SbSi3N3 (space group P63mc) was studied in HSE06, where its total magnetic moment per atom equals 0.0 μB/atom.
LiNiAlBr6 (space group P-1) was studied in r²SCAN (remark: the magnetic order is undecided), where its total magnetic moment per atom equals 0.2 μB/atom.
Within r²SCAN, BaAc₂Al₂TiO₉ (space group P3m1, trigonal) is found to have an ion-clamped dielectric constant (r²SCAN) of 4.56.
Within r²SCAN, the (010) surface plane of Ag₂₀Bi₃TcOF₃₁ (space group Cm, monoclinic) (remark: perhaps lowered by a distortion) is found to have an E_surf of 0.6 J m-2.
Within r²SCAN+rVV10, Tl₂Pb₂Se₃ (space group R-3m, rhombohedral) is found to have a total magnetic moment per atom of 0.0 μB/atom.
ScNiSi2 (space group Cmcm) was studied in r²SCAN+rVV10, where its volume equals 15 Å3/atom.
Within r²SCAN, the (112) surface plane of RhAuAl₂ (space group Cmme, orthorhombic) is found to have an E_surf of 1.6 J m-2.
Within r²SCAN, the (0001) surface plane of rosiaite (lead metaantimonate) is found to have an E_vac − E_VBM of 6.0 eV.
Within HSE06, Na₆HgTe₃ (space group I4/mmm, tetragonal) is found to have a calculated band-gap energy of 1.7 eV.
Within HSE06, Mg₂AsN₃ (space group Cmc2₁, orthorhombic) is found to have a total magnetic moment per atom of 0.0 μB/atom.
Within r²SCAN, the (0001) surface of IrPt2 (space group P-3m1) is found to have a vacuum work function of 5.6 eV.
Within r²SCAN, TiV₂Tc₂Co (space group Pmma, orthorhombic) is found to have a bulk modulus K of 226 GPa.
ScHf (space group P-6m2, hexagonal) was studied in r²SCAN, where its crystal density equals 8.02 g/cc, its energy relative to the most stable decomposition products equals 43 meV/atom, its atomisation energy per atom equals 5.18 eV/atom and its total DOS at the Fermi energy equals 1.36 per eV per atom.
Within HSE06, CuAl₃O₆ (space group R3, rhombohedral) is found to have a calculated direct gap Eg^dir of 2.88 eV.
Within r²SCAN+U, the (101) surface of Sr2NiMoO6 (space group I4/m) (remark: with the H2O split) is found to have an adsorption energy of H₂O at a cation site of -1.81 eV and an adsorption energy difference (CO minus H₂O) at a metal or metalloid cation site of 1.16 eV.
Within r²SCAN+rVV10, Pt₂Cu (space group Pnma, orthorhombic) is found to have a volume of 14 Å3/atom.
Zn3GaS4Cl (space group P-4) was studied in r²SCAN+rVV10, where its formation enthalpy equals -1.0 eV/atom.
ordered ScAs₀.₅P₀.₅ (space group I4₁/amd, tetragonal) was studied in r²SCAN, where its bulk modulus K equals 97 GPa.
The (30-1) surface of NaTi2Nb2N5 (space group C2/m) was studied in r²SCAN, where its vacuum work function equals 2.5 eV.
Within r²SCAN+rVV10, the (001) surface plane of Dy₂Mg₂NiCuBi₄ (space group Pmm2, orthorhombic) (no spin) is found to have an E_surf of 0.6 J m-2.
The (110) surface of TiFeCo2 (space group P4/mmm) was studied in r²SCAN, where its vacuum work function equals 4.5 eV.
Within r²SCAN, LiAl₇O₂N₆ (space group Pmc2₁, orthorhombic) is found to have a formation enthalpy of -2.0 eV/atom.
Within RPA on RPBE's orbitals, for r²SCAN's lowest face, TaW₃Ir₄Pt₄ (space group Amm2, orthorhombic) is found to have an E_surf (RPA) of 2.66 J m-2.
The (061) surface plane of SrCu₂Si (space group Cmcm, orthorhombic) was studied in r²SCAN, where its E_surf equals 0.9 J m-2.
Within r²SCAN, AlPaBr6Cl2 (space group C2) is found to have a crystal density of 3.70 g/cc, an energy relative to the most stable decomposition products of 32 meV/atom and an atomisation energy per atom of 3.63 eV/atom.
In8AsP7 (space group Pm) (bands: hse06, direction: fastest, kelvin: 300, field: 100, length: 50) was studied in ensemble Monte Carlo (on r²SCAN's valleys corrected by HSE06), where its average electron velocity over the first 50 nm at 100 kV/cm equals 5.34 10⁷ cm/s and its electron drift mobility in the field direction from Monte Carlo simulation equals 5100 cm2/V·s.
Within r²SCAN, the (100) surface plane of Li₄Cu₂SbAsS₈ (space group P-4, tetragonal) is found to have an E_surf of 0.5 J m-2.
Within r²SCAN, Y₃Pt (space group Pnma, orthorhombic) is found to have a volume of 28 Å3/atom.
Within r²SCAN+rVV10, LiZn₂GaS₄ (space group Pmn2₁, orthorhombic) is found to have a bulk modulus K of 64 GPa.
Cs₆Li₅AlAs₂Te₂Se₂ (space group Pccm, orthorhombic) was studied in G0W0 from r²SCAN, where its calculated Eg^G₀W₀ equals 2.95 eV.
MnFe2NiAl4 (space group R-3m) was studied in r²SCAN, where its G equals 81 GPa and its modulus of elasticity equals 199 GPa.
K2GeAs2 (space group Ibam) was studied in r²SCAN, where its calculated band-gap energy equals 1.1 eV.